{"compound": "Cs2CuCdCl6", "space_group": "I4/mmm", "method": "r2SCAN+rVV10 shifted to the HSE06 gap", "calculated excess of the optical onset over the energy gap [eV]": 0.17, "direct absorption edge (α = 10 μm⁻¹) [eV]": 2.88, "direct optical absorption coefficient α at λ = 589 nm [per μm]": 0.00, "ideal solar conversion efficiency of a 0.5 micron thick PV cell without phonon-assisted absorption [%]": 10.9}
{"compound": "Ga2TeSe2", "space_group": "Cc", "method": "r2SCAN+rVV10 shifted to the HSE06 gap", "calculated excess of the optical onset over the energy gap [eV]": 0.13, "direct absorption edge (α = 10 μm⁻¹) [eV]": 2.96, "direct optical absorption coefficient α at λ = 589 nm [per μm]": 0.00, "ideal solar conversion efficiency of a 0.5 micron thick PV cell without phonon-assisted absorption [%]": 16.5}
{"compound": "BaGeIrO6", "space_group": "P312", "method": "r2SCAN shifted to the HSE06 gap", "calculated excess of the optical onset over the energy gap [eV]": 0.08, "direct absorption edge (α = 10 μm⁻¹) [eV]": 2.02, "direct optical absorption coefficient α at λ = 589 nm [per μm]": 12, "ideal solar conversion efficiency of a 0.5 micron thick PV cell without phonon-assisted absorption [%]": 26.4}
{"compound": "PtGeO4", "space_group": "P2/m", "method": "r2SCAN shifted to the HSE06 gap", "calculated excess of the optical onset over the energy gap [eV]": 0.00, "direct absorption edge (α = 10 μm⁻¹) [eV]": 1.43, "direct optical absorption coefficient α at λ = 589 nm [per μm]": 2.0, "ideal solar conversion efficiency of a 0.5 micron thick PV cell without phonon-assisted absorption [%]": 30.4}
{"compound": "CeAl4C4", "space_group": "I4/m", "method": "r2SCAN shifted to the HSE06 gap", "calculated excess of the optical onset over the energy gap [eV]": 0.33, "direct absorption edge (α = 10 μm⁻¹) [eV]": 1.42, "direct optical absorption coefficient α at λ = 589 nm [per μm]": 55, "ideal solar conversion efficiency of a 0.5 micron thick PV cell without phonon-assisted absorption [%]": 19.6}
{"compound": "TlOsHCl6", "space_group": "Cm", "method": "r2SCAN+rVV10 shifted to the HSE06 gap", "calculated excess of the optical onset over the energy gap [eV]": 0.10, "direct absorption edge (α = 10 μm⁻¹) [eV]": 2.59, "direct optical absorption coefficient α at λ = 589 nm [per μm]": 0.00, "ideal solar conversion efficiency of a 0.5 micron thick PV cell without phonon-assisted absorption [%]": 20.9}
{"compound": "KBePaS4", "space_group": "P21/m", "method": "r2SCAN shifted to the HSE06 gap", "calculated excess of the optical onset over the energy gap [eV]": 0.02, "direct absorption edge (α = 10 μm⁻¹) [eV]": 2.44, "direct optical absorption coefficient α at λ = 589 nm [per μm]": 6.6, "ideal solar conversion efficiency of a 0.5 micron thick PV cell without phonon-assisted absorption [%]": 24.1}
{"compound": "NdCuS2", "space_group": "P21/c", "method": "r2SCAN shifted to the HSE06 gap", "remark": "4f levels left out", "calculated excess of the optical onset over the energy gap [eV]": 0.07, "direct absorption edge (α = 10 μm⁻¹) [eV]": 2.79, "direct optical absorption coefficient α at λ = 589 nm [per μm]": 0.75, "ideal solar conversion efficiency of a 0.5 micron thick PV cell without phonon-assisted absorption [%]": 19.3}